According to HSE06 on r²SCAN geometries, an In atom (neighbours O at 2.12, 2.12, 2.16, 2.16, 2.18 and 2.57 Å; nearest metal Ga at 2.86 Å; 4.51 Å from the defect) at an O vacancy (charge +1; the missing O was bonded to 1 In, 1 Ga and 2 Zn; nearest metals Ga at 1.9 Å, Zn at 2.0 Å, Zn at 2.3 Å, In at 2.5 Å and Zn at 3.0 Å) in InGaZnO₄ quenched into the amorphous state at 3 K ps⁻¹ (remark: a learned potential made the glass; this form is never the stable one in HSE06) has an integrated s spin density within the atom's PAW sphere of 0.003 electrons, a p component of the local spin magnetization in the PAW sphere of 0.001 electrons and a d-projected spin population within the atomic PAW sphere of 0.000 electrons.
According to r2SCAN, a Ga atom (neighbours O at 1.85, 1.88, 1.90, 2.00 and 2.25 Å; nearest metal Zn at 2.88 Å; 3.88 Å from the defect) at an O vacancy (charge +1; the missing O was bonded to 3 Ga; nearest metals Ga at 1.7 Å, Ga at 1.9 Å, Ga at 2.2 Å, Ga at 3.4 Å and Ga at 3.5 Å) in amorphous indium gallium zinc oxide with an atomic ratio of In:Ga:Zn = 1:3:2 (remark: a learned potential made the glass; this form is never the stable one in HSE06) has an integrated s spin density within the atom's PAW sphere of 0.001 electrons, a p component of the local spin magnetization in the PAW sphere of 0.001 electrons and a d-projected spin population within the atomic PAW sphere of 0.000 electrons.
At the HSE06 on r²SCAN geometries level, a Zn atom (neighbours O at 1.91 and 1.92 Å; nearest metal Ga at 2.66 Å; 2.25 Å from the defect) with the most spin in its sphere at an O vacancy holding one H (charge 0; as H on metal; the missing O was bonded to 2 Ga and 2 Zn; nearest metals Zn at 1.9 Å, Ga at 2.1 Å, Ga at 2.1 Å, Zn at 2.3 Å and Zn at 3.2 Å) in a-GaZnO (Ga:Zn = 1:1) (remark: a learned potential made the glass; this form is never the stable one in HSE06) shows an integrated s spin density within the atom's PAW sphere of 0.099 electrons, a p component of the local spin magnetization in the PAW sphere of 0.074 electrons and a d-projected spin population within the atomic PAW sphere of 0.007 electrons.
At the r2SCAN level, an O atom (neighbours Ga at 1.84 Å (which has 4 O), Ga at 1.90 Å (5 O), In at 2.19 Å (4 O); 3.21 Å from the defect) at an O vacancy holding one H (charge 0; as H on metal; the missing O was bonded to 3 In; nearest metals In at 1.9 Å, In at 2.1 Å, Ga at 3.2 Å, In at 3.3 Å and In at 3.5 Å) in amorphous In-Ga oxide (In:Ga = 1:1) (remark: a learned potential made the glass; it may ionize in a larger cell; this form is never the stable one in HSE06) shows an integrated s spin density within the atom's PAW sphere of 0.011 electrons and a p component of the local spin magnetization in the PAW sphere of 0.064 electrons.
At the HSE06 on r²SCAN geometries level, an In atom (neighbours O at 2.08, 2.09, 2.22 and 2.27 Å; nearest metal Zn at 2.97 Å; 1.92 Å from the defect) with the most spin in its sphere at an O vacancy holding one H (charge 0; as H on metal; the missing O was bonded to 1 In and 3 Zn; nearest metals In at 1.9 Å, Zn at 1.9 Å, In at 2.4 Å, In at 2.6 Å and Zn at 3.2 Å) in amorphous In-Zn oxide (In:Zn = 1:2) (remark: a learned potential made the glass; it may ionize in a larger cell; this form is never the stable one in HSE06) shows an integrated s spin density within the atom's PAW sphere of 0.071 electrons, a p component of the local spin magnetization in the PAW sphere of 0.044 electrons and a d-projected spin population within the atomic PAW sphere of 0.008 electrons.
According to LAK on r²SCAN geometries, an O atom (neighbours Zn at 1.95 Å (which has 4 O), Zn at 1.98 Å (3 O), Zn at 2.03 Å (4 O), Zn at 2.11 Å (4 O); 2.7 Å from the defect) at an O vacancy holding two H (charge +1; as two H on metals; the missing O was bonded to 1 In and 3 Zn; nearest metals Zn at 2.0 Å, Zn at 2.1 Å, In at 2.2 Å, Zn at 2.8 Å and Zn at 3.3 Å) in amorphous indium gallium zinc oxide with an atomic ratio of In:Ga:Zn = 3:1:1 (remark: a learned potential made the glass; the structure isn't a minimum in HSE06; this form is never the stable one in HSE06) has an integrated s spin density within the atom's PAW sphere of 0.002 electrons and a p component of the local spin magnetization in the PAW sphere of 0.084 electrons.
According to r2SCAN, an In atom (neighbours O at 2.07, 2.08, 2.12, 2.14 and 2.18 Å; nearest metal Zn at 2.87 Å; 5.19 Å from the defect) at an O vacancy holding one H (charge 0; as H on metal; the missing O was bonded to 1 In and 2 Ga; nearest metals Ga at 1.9 Å, In at 2.6 Å, Ga at 2.7 Å, In at 3.0 Å and In at 3.6 Å) in amorphous In-Ga-Zn oxide (In:Ga:Zn = 1:2:1) (remark: a learned potential made the glass; this form is never the stable one in HSE06) has an integrated s spin density within the atom's PAW sphere of 0.001 electrons, a p component of the local spin magnetization in the PAW sphere of 0.002 electrons and a d-projected spin population within the atomic PAW sphere of 0.003 electrons.
At the LAK on r²SCAN geometries level, an O atom (neighbours Zn at 1.90 Å (which has 3 O), Zn at 1.93 Å (4 O), Zn at 2.01 Å (4 O), In at 2.16 Å (6 O); 3.43 Å from the defect) at an O vacancy (charge +1; the missing O was bonded to 1 In and 3 Zn; nearest metals Zn at 2.0 Å, Zn at 2.2 Å, In at 2.4 Å, Zn at 2.8 Å and Zn at 3.4 Å) in a-InZnO (In:Zn = 1:3) (remark: a learned potential made the glass; it may ionize in a larger cell; this form is never the stable one in HSE06) shows an integrated s spin density within the atom's PAW sphere of 0.005 electrons and a p component of the local spin magnetization in the PAW sphere of 0.051 electrons.
At the LAK on r²SCAN geometries level, an O atom (neighbours Ga at 1.89 Å (which has 3 O), Ga at 1.93 Å (5 O), Ga at 1.94 Å (4 O); 2.62 Å from the defect) at an O vacancy holding one H (charge 0; as H on metal; the missing O was bonded to 3 Ga; nearest metals Ga at 1.8 Å, Ga at 1.9 Å, Ga at 2.2 Å, Ga at 3.3 Å and In at 3.9 Å) in a-InGaO (In:Ga = 1:5) (remark: a learned potential made the glass; the structure isn't a minimum in HSE06; this form is never the stable one in HSE06) shows an integrated s spin density within the atom's PAW sphere of 0.010 electrons and a p component of the local spin magnetization in the PAW sphere of 0.050 electrons.
According to LAK on r²SCAN geometries, an O atom (neighbours Ga at 1.84 Å (which has 3 O), In at 2.12 Å (4 O), In at 2.23 Å (6 O); 3.05 Å from the defect) at an O vacancy (charge +1; the missing O was bonded to 2 In, 1 Ga and 1 Zn; nearest metals Ga at 1.8 Å, Zn at 1.9 Å, In at 2.7 Å, In at 2.7 Å and Zn at 3.3 Å) in amorphous In-Ga-Zn oxide (In:Ga:Zn = 2:1:2) (remark: a learned potential made the glass; this form is never the stable one in HSE06) has an integrated s spin density within the atom's PAW sphere of 0.005 electrons and a p component of the local spin magnetization in the PAW sphere of 0.060 electrons.
At the r2SCAN level, an O atom (neighbours Zn at 1.96 Å (which has 4 O), Zn at 1.97 Å (4 O), Zn at 1.98 Å (4 O), Zn at 2.10 Å (4 O); 2.47 Å from the defect) at interstitial H (charge 0; as H on metal; nearest metals Zn at 1.7 Å, In at 2.3 Å, Zn at 2.5 Å, Ga at 2.6 Å and Ga at 3.2 Å) in amorphous indium gallium zinc oxide with an atomic ratio of In:Ga:Zn = 1:3:6 (remark: a learned potential made the glass; the structure isn't a minimum in HSE06; this form is never the stable one in HSE06) shows an integrated s spin density within the atom's PAW sphere of 0.004 electrons and a p component of the local spin magnetization in the PAW sphere of 0.071 electrons.
At the HSE06 on r²SCAN geometries level, a Ga atom (neighbours O at 1.81, 1.85, 1.89 and 1.90 Å; nearest metal Ga at 2.91 Å; 4.27 Å from the defect) at an O vacancy (charge +1; the missing O was bonded to 3 Ga; nearest metals Ga at 1.8 Å, Ga at 1.9 Å, Ga at 2.6 Å, Ga at 3.1 Å and Ga at 3.5 Å) in Ga₂O₃ with an amorphous structure (remark: a learned potential made the glass; this form is never the stable one in HSE06) shows an integrated s spin density within the atom's PAW sphere of 0.006 electrons, a p component of the local spin magnetization in the PAW sphere of 0.006 electrons and a d-projected spin population within the atomic PAW sphere of 0.001 electrons.
According to LAK on r²SCAN geometries, an In atom (neighbours O at 2.05, 2.09, 2.13, 2.17 and 2.21 Å; nearest metal Zn at 3.03 Å; 4.07 Å from the defect) at an O vacancy (charge +1; the missing O was bonded to 3 In and 1 Zn; nearest metals Zn at 1.9 Å, In at 2.1 Å, In at 2.4 Å, In at 2.7 Å and Zn at 3.6 Å) in amorphous indium gallium zinc oxide with an atomic ratio of In:Ga:Zn = 1:1:2 (remark: a learned potential made the glass; it may ionize in a larger cell; this form is never the stable one in HSE06) has an integrated s spin density within the atom's PAW sphere of 0.008 electrons, a p component of the local spin magnetization in the PAW sphere of 0.003 electrons and a d-projected spin population within the atomic PAW sphere of 0.001 electrons.
According to HSE06 on r²SCAN geometries, an O atom (neighbours Ga at 1.94 Å (which has 6 O), Ga at 1.98 Å (5 O), Ga at 2.12 Å (4 O), In at 2.20 Å (6 O); 3.1 Å from the defect) at an O vacancy (charge +1; the missing O was bonded to 2 In and 1 Ga; nearest metals Ga at 1.9 Å, In at 2.7 Å, Ga at 3.0 Å, Ga at 3.2 Å and In at 3.2 Å) in a-InGaO (In:Ga = 1:2) (remark: a learned potential made the glass; it may ionize in a larger cell; this form is never the stable one in HSE06) has an integrated s spin density within the atom's PAW sphere of 0.007 electrons and a p component of the local spin magnetization in the PAW sphere of 0.050 electrons.
According to HSE06 on r²SCAN geometries, an O atom (neighbours Ga at 1.80 Å (which has 4 O), Ga at 1.83 Å (3 O); 2.41 Å from the defect) at an O vacancy (charge +1; the missing O was bonded to 3 Ga; nearest metals Ga at 1.8 Å, Ga at 2.1 Å, Ga at 2.6 Å, Ga at 3.1 Å and Ga at 3.1 Å) in a-GaZnO (Ga:Zn = 5:1) (remark: a learned potential made the glass; this form is never the stable one in HSE06) has an integrated s spin density within the atom's PAW sphere of 0.008 electrons and a p component of the local spin magnetization in the PAW sphere of 0.085 electrons.
According to HSE06 on r²SCAN geometries, an O atom (neighbours Ga at 1.80 Å (which has 3 O), Ga at 1.87 Å (4 O), Ga at 2.05 Å (5 O); 5.49 Å from the defect) at an O vacancy holding one H (charge 0; as H on metal; the missing O was bonded to 2 Ga and 1 Zn; nearest metals Zn at 1.6 Å, Ga at 1.9 Å, Ga at 2.2 Å, Zn at 3.3 Å and Zn at 3.6 Å) in a-GaZnO (Ga:Zn = 2:1) (remark: a learned potential made the glass; this form is never the stable one in HSE06) has an integrated s spin density within the atom's PAW sphere of 0.005 electrons and a p component of the local spin magnetization in the PAW sphere of 0.058 electrons.
According to HSE06 on r²SCAN geometries, an O atom (neighbours Ga at 1.81 Å (which has 4 O), Zn at 1.91 Å (3 O), Zn at 1.95 Å (4 O); 5.72 Å from the defect) at an O vacancy holding one H (charge 0; as H on metal; the missing O was bonded to 4 Zn; nearest metals Zn at 1.8 Å, Zn at 1.8 Å, Zn at 2.2 Å, Zn at 2.7 Å and Zn at 3.3 Å) in amorphous Ga-Zn oxide (Ga:Zn = 1:5) (remark: a learned potential made the glass; it may ionize in a larger cell; this form is never the stable one in HSE06) has an integrated s spin density within the atom's PAW sphere of 0.002 electrons and a p component of the local spin magnetization in the PAW sphere of 0.035 electrons.
According to r2SCAN, a Ga atom (neighbours O at 1.86, 1.88, 1.88, 2.10 and 2.12 Å; nearest metal Ga at 2.88 Å; 5.93 Å from the defect) at an O vacancy holding one H (charge 0; as H on metal; the missing O was bonded to 2 Ga; nearest metals Ga at 1.8 Å, Ga at 2.5 Å, Zn at 2.7 Å, Ga at 2.8 Å and Zn at 3.0 Å) in amorphous indium gallium zinc oxide with an atomic ratio of In:Ga:Zn = 1:4:1 (remark: a learned potential made the glass; this form is never the stable one in HSE06) has an integrated s spin density within the atom's PAW sphere of 0.004 electrons, a p component of the local spin magnetization in the PAW sphere of 0.003 electrons and a d-projected spin population within the atomic PAW sphere of 0.001 electrons.
According to HSE06 on r²SCAN geometries, an In atom (neighbours O at 2.05, 2.05, 2.15, 2.16 and 2.29 Å; nearest metal Zn at 2.98 Å; 5.14 Å from the defect) at an O vacancy (charge +1; the missing O was bonded to 2 In and 1 Ga; nearest metals Ga at 1.8 Å, In at 2.1 Å, In at 2.4 Å, In at 2.8 Å and Ga at 3.4 Å) in amorphous In-Ga-Zn oxide (In:Ga:Zn = 2:1:1) (remark: a learned potential made the glass; this form is never the stable one in HSE06) has an integrated s spin density within the atom's PAW sphere of 0.002 electrons, a p component of the local spin magnetization in the PAW sphere of 0.002 electrons and a d-projected spin population within the atomic PAW sphere of 0.000 electrons.
According to r2SCAN, an O atom (neighbours Ga at 1.90 Å (which has 4 O), Ga at 1.93 Å (3 O), Zn at 2.12 Å (5 O), In at 2.48 Å (6 O); 2.84 Å from the defect) at an O vacancy (charge +1; the missing O was bonded to 1 In and 2 Ga; nearest metals Ga at 1.7 Å, In at 2.1 Å, Ga at 2.6 Å, Ga at 2.6 Å and Ga at 3.4 Å) in amorphous In-Ga-Zn oxide (In:Ga:Zn = 2:3:1) (remark: a learned potential made the glass; this form is never the stable one in HSE06) has an integrated s spin density within the atom's PAW sphere of 0.008 electrons and a p component of the local spin magnetization in the PAW sphere of 0.072 electrons.
At the HSE06 on r²SCAN geometries level, an In atom (neighbours O at 2.09, 2.11, 2.16, 2.17 and 2.58 Å; nearest metal In at 2.90 Å; 3.7 Å from the defect) at an O vacancy holding one H (charge 0; as H on metal; the missing O was bonded to 2 In and 2 Ga; nearest metals Ga at 2.0 Å, In at 2.3 Å, Ga at 2.4 Å, In at 2.4 Å and Ga at 3.4 Å) in a-InGaO (In:Ga = 3:1) (remark: a learned potential made the glass; it may ionize in a larger cell; this form is never the stable one in HSE06) shows an integrated s spin density within the atom's PAW sphere of 0.050 electrons, a p component of the local spin magnetization in the PAW sphere of 0.044 electrons and a d-projected spin population within the atomic PAW sphere of 0.015 electrons.
According to HSE06 on r²SCAN geometries, an In atom (neighbours O at 2.10, 2.16, 2.17, 2.20, 2.25 and 2.39 Å; nearest metal In at 3.01 Å; 2.65 Å from the defect) at interstitial H (charge 0; as H on metal; nearest metals Zn at 1.7 Å, In at 2.2 Å, Zn at 2.3 Å, In at 2.6 Å and Zn at 2.9 Å) in a-InZnO (In:Zn = 1:1) (remark: a learned potential made the glass; the structure isn't a minimum in HSE06; this form is never the stable one in HSE06) has an integrated s spin density within the atom's PAW sphere of -0.003 electrons, a p component of the local spin magnetization in the PAW sphere of -0.003 electrons and a d-projected spin population within the atomic PAW sphere of 0.000 electrons.
At the r2SCAN level, an In atom (neighbours O at 2.09, 2.09, 2.13, 2.20, 2.37 and 2.38 Å; nearest metal Ga at 3.25 Å; 2.84 Å from the defect) at interstitial H (charge 0; as H on metal; nearest metals In at 2.1 Å, Ga at 2.7 Å, In at 2.8 Å, In at 3.2 Å and Ga at 3.2 Å) in a-InGaO (In:Ga = 2:1) (remark: a learned potential made the glass; the structure isn't a minimum in HSE06; this form is never the stable one in HSE06) shows an integrated s spin density within the atom's PAW sphere of -0.002 electrons, a p component of the local spin magnetization in the PAW sphere of 0.000 electrons and a d-projected spin population within the atomic PAW sphere of 0.002 electrons.
According to r2SCAN, an In atom (neighbours O at 2.03, 2.07, 2.17, 2.23 and 2.25 Å; nearest metal In at 3.01 Å; 2.63 Å from the defect) at an O vacancy (charge +1; the missing O was bonded to 4 In; nearest metals In at 2.0 Å, In at 2.4 Å, In at 2.6 Å, In at 2.6 Å and Zn at 3.3 Å) in amorphous indium gallium zinc oxide with an atomic ratio of In:Ga:Zn = 5:1:3 (remark: a learned potential made the glass; it may ionize in a larger cell) has an integrated s spin density within the atom's PAW sphere of 0.003 electrons, a p component of the local spin magnetization in the PAW sphere of 0.004 electrons and a d-projected spin population within the atomic PAW sphere of 0.005 electrons.
According to r2SCAN, an O atom (neighbours Zn at 1.90 Å (which has 3 O), Zn at 1.97 Å (4 O), Ga at 2.07 Å (4 O), Zn at 2.11 Å (4 O); 2.58 Å from the defect) at an O vacancy (charge +1; the missing O was bonded to 1 Ga and 3 Zn; nearest metals Ga at 2.0 Å, Zn at 2.1 Å, Zn at 2.3 Å, Zn at 2.4 Å and Zn at 3.5 Å) in amorphous Ga-Zn oxide (Ga:Zn = 1:2) (remark: a learned potential made the glass; this form is never the stable one in HSE06) has an integrated s spin density within the atom's PAW sphere of 0.010 electrons and a p component of the local spin magnetization in the PAW sphere of 0.045 electrons.
At the HSE06 on r²SCAN geometries level, an O atom (neighbours Ga at 1.85 Å (which has 3 O), Zn at 2.03 Å (5 O), Zn at 2.07 Å (4 O), Zn at 2.22 Å (5 O); 3.2 Å from the defect) at an O vacancy (charge +1; the missing O was bonded to 1 In, 1 Ga and 2 Zn; nearest metals Ga at 1.9 Å, Zn at 2.2 Å, Zn at 2.2 Å, In at 2.9 Å and Ga at 3.2 Å) in amorphous indium gallium zinc oxide with an atomic ratio of In:Ga:Zn = 4:2:3 (remark: a learned potential made the glass; this form is never the stable one in HSE06) shows an integrated s spin density within the atom's PAW sphere of 0.005 electrons and a p component of the local spin magnetization in the PAW sphere of 0.078 electrons.